Relaxed structures from a DFT study of HI adsorbed on Si-terminated NbSi2(10-12) precovered with 9.8 Si per nm²

They can include metastable forms and reference structures, such as a clean host or a free molecule. Learned potentials proposed many of the starting structures, and made any amorphous part.

A slab (HINb27Si75), relaxed in rev-vdW-DF2 with the first 45 atoms held:
104
Lattice="14.3393 0 0 -4.658 10.7008 0 0 0 25" pbc="T T F"
Si 10.837 1.617 6
Si 6.56 2.243 6.037
Si -0.275 5.184 6
Si 9.787 5.81 6.037
Si 2.952 8.751 6
Si -1.325 9.377 6.037
Si 13.782 0.504 6.487
Si 2.67 4.071 6.487
Si 5.897 7.638 6.487
Nb 8.364 0.541 6.881
Si 4.105 1.081 6.863
Nb 11.592 4.108 6.881
Si 7.332 4.648 6.863
Nb 0.479 7.674 6.881
Si 10.559 8.215 6.863
Nb 0.284 2.986 7.313
Nb 3.511 6.553 7.313
Nb 6.738 10.12 7.313
Nb 1.702 0.082 7.744
Nb 4.929 3.648 7.744
Nb 8.156 7.215 7.744
Si 9.119 3.031 7.763
Si -1.993 6.598 7.763
Si 1.234 10.165 7.763
Si 12.238 1.901 8.138
Si 1.126 5.468 8.138
Si 4.353 9.035 8.138
Si 6.803 2.023 8.588
Si 2.526 2.649 8.626
Si 10.03 5.59 8.588
Si 5.753 6.216 8.626
Si -1.082 9.157 8.588
Si 8.981 9.783 8.626
Si 9.748 0.911 9.076
Si -1.364 4.478 9.076
Si 1.863 8.045 9.076
Nb 4.331 0.947 9.47
Si 0.071 1.487 9.451
Nb 7.558 4.514 9.47
Si 3.298 5.054 9.451
Nb 10.785 8.081 9.47
Si 6.525 8.621 9.451
Nb 10.589 3.393 9.901
Nb -0.523 6.96 9.901
Nb 2.704 10.526 9.901
Nb 12 0.489 10.334
Si 5.068 3.45 10.319
Si 8.293 7.013 10.32
Si -2.816 10.548 10.307
Nb 0.887 4.067 10.38
Nb 4.111 7.623 10.36
Si 8.23 2.283 10.678
Si 11.427 5.847 10.702
Si 0.295 9.413 10.711
Si 2.755 2.436 11.135
Si 12.863 3.069 11.2
Si 6 6 11.16
Si 1.727 6.61 11.207
Si 9.24 9.584 11.15
Si 4.95 10.136 11.155
Si 5.748 1.34 11.601
Si 8.952 4.898 11.639
Si -2.129 8.411 11.669
Nb 0.296 1.353 12.042
Si 2.486 8.986 11.986
Si 10.434 1.878 12.128
Si -0.797 5.491 12.139
Nb 6.776 8.505 12.109
Nb 3.569 4.9 12.162
Nb 3.36 0.21 12.366
Nb 6.564 3.784 12.404
Nb 9.795 7.393 12.419
Nb 7.94 0.836 12.83
Nb 11.128 4.439 12.874
Si 12.178 0.335 12.984
Si 4.275 7.405 12.999
Nb 0.1 8.041 12.964
Si 4.263 2.591 13.269
Si 7.446 6.202 13.278
Si -3.558 9.792 13.307
Si 1.692 3.111 13.385
Si 1.287 5.558 13.423
Si 8.878 3.158 13.476
Si 0.96 10.497 13.566
Si -1.281 2.956 13.709
Si -2.314 6.736 13.729
Si 5.343 10.276 13.659
Si 5.234 5.172 14.327
Si 8.358 8.737 14.306
Si 2.488 8.52 14.439
Si 13.952 0.392 14.635
Si -1.469 9.729 14.69
Si 6.04 7.654 14.775
Si 9.392 6.562 14.854
Si 6.939 3.594 15.079
Si 6.704 1.23 15.219
Si 4.145 1.199 15.256
Si 0.364 2.58 15.36
Si 1.137 6.819 15.398
Si 9.25 4.339 15.485
Si -1.115 7.593 15.539
Si 3.742 10.261 15.527
H 9.914 3.81 16.716
I 0.073 3.335 17.748

A slab (HINb27Si75), relaxed in rev-vdW-DF2 with the first 45 atoms held:
104
Lattice="14.3393 0 0 -4.658 10.7008 0 0 0 25" pbc="T T F"
Si 10.837 1.617 6
Si 6.56 2.243 6.037
Si -0.275 5.184 6
Si 9.787 5.81 6.037
Si 2.952 8.751 6
Si -1.325 9.377 6.037
Si 13.782 0.504 6.487
Si 2.67 4.071 6.487
Si 5.897 7.638 6.487
Nb 8.364 0.541 6.881
Si 4.105 1.081 6.863
Nb 11.592 4.108 6.881
Si 7.332 4.648 6.863
Nb 0.479 7.674 6.881
Si 10.559 8.215 6.863
Nb 0.284 2.986 7.313
Nb 3.511 6.553 7.313
Nb 6.738 10.12 7.313
Nb 1.702 0.082 7.744
Nb 4.929 3.648 7.744
Nb 8.156 7.215 7.744
Si 9.119 3.031 7.763
Si -1.993 6.598 7.763
Si 1.234 10.165 7.763
Si 12.238 1.901 8.138
Si 1.126 5.468 8.138
Si 4.353 9.035 8.138
Si 6.803 2.023 8.588
Si 2.526 2.649 8.626
Si 10.03 5.59 8.588
Si 5.753 6.216 8.626
Si -1.082 9.157 8.588
Si 8.981 9.783 8.626
Si 9.748 0.911 9.076
Si -1.364 4.478 9.076
Si 1.863 8.045 9.076
Nb 4.331 0.947 9.47
Si 0.071 1.487 9.451
Nb 7.558 4.514 9.47
Si 3.298 5.054 9.451
Nb 10.785 8.081 9.47
Si 6.525 8.621 9.451
Nb 10.589 3.393 9.901
Nb -0.523 6.96 9.901
Nb 2.704 10.526 9.901
Nb 12.002 0.488 10.323
Si 5.076 3.447 10.314
Si 8.293 7.013 10.319
Si -2.828 10.542 10.317
Nb 0.888 4.057 10.386
Nb 4.108 7.628 10.356
Si 8.23 2.28 10.679
Si 11.435 5.846 10.701
Si 0.294 9.415 10.71
Si 2.776 2.403 11.097
Si 6.003 5.999 11.15
Si 9.235 9.582 11.147
Si 12.861 3.07 11.234
Si 1.728 6.62 11.204
Si 4.947 10.136 11.152
Si 5.747 1.339 11.605
Si 8.944 4.896 11.628
Si -2.135 8.415 11.672
Si 2.486 8.998 11.987
Nb 0.264 1.336 12.113
Si 10.431 1.873 12.13
Si -0.778 5.494 12.143
Nb 6.758 8.488 12.095
Nb 3.581 4.924 12.152
Nb 3.362 0.204 12.374
Nb 6.558 3.783 12.399
Nb 9.784 7.393 12.425
Nb 7.938 0.844 12.838
Si 12.185 0.303 12.922
Nb 11.107 4.457 12.876
Si 4.268 7.424 13.001
Nb 0.093 8.044 12.966
Si 1.708 3.305 13.119
Si 4.255 2.603 13.258
Si 7.43 6.186 13.27
Si -3.543 9.754 13.313
Si 8.873 3.164 13.483
Si 1.318 5.656 13.461
Si 5.354 10.301 13.649
Si 0.962 10.502 13.57
Si -2.31 6.736 13.724
Si 12.913 2.957 13.771
Si 5.233 5.162 14.331
Si 8.338 8.696 14.284
Si 2.478 8.548 14.446
Si 13.885 0.251 14.73
Si -1.494 9.744 14.712
Si 9.35 6.53 14.839
Si 6.042 7.651 14.766
Si 0.515 2.486 14.999
Si 6.913 3.56 15.072
Si 4.122 1.214 15.243
Si 6.694 1.204 15.245
Si 1.141 6.867 15.446
Si 9.199 4.328 15.51
Si -1.123 7.604 15.532
Si 3.757 10.253 15.54
I 12.011 0.899 16.547
H 9.881 3.814 16.736

A slab (HINb27Si75), relaxed in rev-vdW-DF2 with the first 45 atoms held:
104
Lattice="14.3393 0 0 -4.658 10.7008 0 0 0 25" pbc="T T F"
Si 10.837 1.617 6
Si 6.56 2.243 6.037
Si -0.275 5.184 6
Si 9.787 5.81 6.037
Si 2.952 8.751 6
Si -1.325 9.377 6.037
Si 13.782 0.504 6.487
Si 2.67 4.071 6.487
Si 5.897 7.638 6.487
Nb 8.364 0.541 6.881
Si 4.105 1.081 6.863
Nb 11.592 4.108 6.881
Si 7.332 4.648 6.863
Nb 0.479 7.674 6.881
Si 10.559 8.215 6.863
Nb 0.284 2.986 7.313
Nb 3.511 6.553 7.313
Nb 6.738 10.12 7.313
Nb 1.702 0.082 7.744
Nb 4.929 3.648 7.744
Nb 8.156 7.215 7.744
Si 9.119 3.031 7.763
Si -1.993 6.598 7.763
Si 1.234 10.165 7.763
Si 12.238 1.901 8.138
Si 1.126 5.468 8.138
Si 4.353 9.035 8.138
Si 6.803 2.023 8.588
Si 2.526 2.649 8.626
Si 10.03 5.59 8.588
Si 5.753 6.216 8.626
Si -1.082 9.157 8.588
Si 8.981 9.783 8.626
Si 9.748 0.911 9.076
Si -1.364 4.478 9.076
Si 1.863 8.045 9.076
Nb 4.331 0.947 9.47
Si 0.071 1.487 9.451
Nb 7.558 4.514 9.47
Si 3.298 5.054 9.451
Nb 10.785 8.081 9.47
Si 6.525 8.621 9.451
Nb 10.589 3.393 9.901
Nb -0.523 6.96 9.901
Nb 2.704 10.526 9.901
Nb 12.002 0.49 10.345
Si 5.069 3.442 10.308
Si 8.295 7.013 10.317
Si -2.825 10.548 10.315
Nb 0.891 4.061 10.393
Nb 4.11 7.63 10.362
Si 8.226 2.286 10.677
Si 11.432 5.847 10.7
Si 0.299 9.412 10.71
Si 2.774 2.404 11.104
Si 5.993 5.995 11.133
Si 9.233 9.578 11.145
Si 12.865 3.076 11.229
Si 1.726 6.62 11.212
Si 4.946 10.145 11.162
Si 5.749 1.334 11.603
Si 8.944 4.882 11.619
Si -2.118 8.412 11.659
Si 2.496 9.002 11.996
Nb 0.271 1.337 12.105
Si 10.408 1.891 12.136
Nb 3.577 4.918 12.144
Si -0.775 5.481 12.144
Nb 6.771 8.505 12.102
Nb 3.367 0.201 12.368
Nb 6.542 3.778 12.378
Nb 9.799 7.384 12.405
Nb 7.942 0.868 12.844
Nb 11.086 4.479 12.9
Si 12.169 0.327 13
Si 4.257 7.409 13.008
Nb 0.101 8.041 12.968
Si 1.698 3.299 13.134
Si 7.325 6.179 13.238
Si 4.248 2.597 13.254
Si -3.549 9.756 13.295
Si 8.866 3.233 13.515
Si 1.304 5.632 13.467
Si 0.976 10.495 13.57
Si 12.846 2.86 13.741
Si -2.277 6.755 13.698
Si 5.329 10.261 13.658
Si 8.358 8.587 14.327
Si 5.239 5.118 14.359
Si 2.462 8.52 14.457
Si 9.313 6.21 14.639
Si 13.922 0.225 14.674
Si -1.471 9.736 14.691
Si 6.015 7.657 14.782
Si 0.424 2.468 15.018
Si 7.016 3.569 15.075
Si 4.126 1.215 15.245
Si 6.69 1.223 15.238
Si 1.125 6.849 15.451
Si -1.135 7.604 15.544
Si 3.729 10.251 15.53
Si 9.495 4.127 15.71
I 11.167 1.588 17.298
H 11.848 0.169 17.784

A slab (HINb27Si75), relaxed in rev-vdW-DF2 with the first 45 atoms held:
104
Lattice="14.3393 0 0 -4.658 10.7008 0 0 0 25" pbc="T T F"
Si 10.837 1.617 6
Si 6.56 2.243 6.037
Si -0.275 5.184 6
Si 9.787 5.81 6.037
Si 2.952 8.751 6
Si -1.325 9.377 6.037
Si 13.782 0.504 6.487
Si 2.67 4.071 6.487
Si 5.897 7.638 6.487
Nb 8.364 0.541 6.881
Si 4.105 1.081 6.863
Nb 11.592 4.108 6.881
Si 7.332 4.648 6.863
Nb 0.479 7.674 6.881
Si 10.559 8.215 6.863
Nb 0.284 2.986 7.313
Nb 3.511 6.553 7.313
Nb 6.738 10.12 7.313
Nb 1.702 0.082 7.744
Nb 4.929 3.648 7.744
Nb 8.156 7.215 7.744
Si 9.119 3.031 7.763
Si -1.993 6.598 7.763
Si 1.234 10.165 7.763
Si 12.238 1.901 8.138
Si 1.126 5.468 8.138
Si 4.353 9.035 8.138
Si 6.803 2.023 8.588
Si 2.526 2.649 8.626
Si 10.03 5.59 8.588
Si 5.753 6.216 8.626
Si -1.082 9.157 8.588
Si 8.981 9.783 8.626
Si 9.748 0.911 9.076
Si -1.364 4.478 9.076
Si 1.863 8.045 9.076
Nb 4.331 0.947 9.47
Si 0.071 1.487 9.451
Nb 7.558 4.514 9.47
Si 3.298 5.054 9.451
Nb 10.785 8.081 9.47
Si 6.525 8.621 9.451
Nb 10.589 3.393 9.901
Nb -0.523 6.96 9.901
Nb 2.704 10.526 9.901
Nb 12.002 0.489 10.344
Si 5.068 3.443 10.306
Si 8.296 7.012 10.318
Si -2.827 10.548 10.315
Nb 0.891 4.061 10.39
Nb 4.111 7.63 10.363
Si 8.226 2.287 10.675
Si 11.435 5.848 10.699
Si 0.296 9.414 10.71
Si 2.771 2.404 11.107
Si 5.993 5.995 11.132
Si 9.232 9.576 11.148
Si 12.864 3.076 11.229
Si 1.723 6.621 11.214
Si 4.947 10.144 11.162
Si 5.746 1.335 11.602
Si 8.948 4.876 11.616
Si -2.119 8.412 11.662
Si 2.493 9.005 11.994
Nb 0.268 1.34 12.109
Si 10.405 1.894 12.138
Nb 3.576 4.92 12.139
Si -0.766 5.481 12.149
Nb 6.77 8.506 12.109
Nb 3.362 0.201 12.368
Nb 6.542 3.775 12.375
Nb 9.802 7.377 12.404
Nb 7.939 0.87 12.838
Nb 11.089 4.479 12.899
Si 12.174 0.327 12.999
Si 4.246 7.405 13.008
Nb 0.103 8.048 12.971
Si 1.679 3.324 13.123
Si 7.334 6.17 13.229
Si 4.24 2.601 13.25
Si -3.557 9.755 13.303
Si 8.866 3.239 13.525
Si 1.317 5.651 13.483
Si 0.965 10.509 13.57
Si 12.848 2.859 13.744
Si -2.271 6.755 13.699
Si 5.333 10.285 13.662
Si 5.231 5.119 14.341
Si 8.383 8.567 14.336
Si 2.485 8.555 14.461
Si 9.307 6.188 14.647
Si 13.907 0.226 14.689
Si 6.027 7.64 14.747
Si -1.469 9.741 14.693
Si 0.433 2.465 15.012
Si 7.016 3.615 15.091
Si 4.121 1.225 15.244
Si 6.687 1.264 15.215
Si 1.141 6.882 15.457
Si -1.129 7.609 15.545
Si 3.74 10.301 15.532
Si 9.5 4.106 15.744
H 6.263 7.197 16.79
I 6.787 6.502 18.257
